Fe3Co (space group No. 65) by MEAM (force field) => V/N 11.6 A^3/atom
rutile ZnF2, [100] axis strained uniaxially by -0.8% by HSE06@PBE => computed lowest direct band-gap energy E_dir 6.100 eV [measured: unstrained ZnF2 (P42/mnm): band gap 7.0 eV]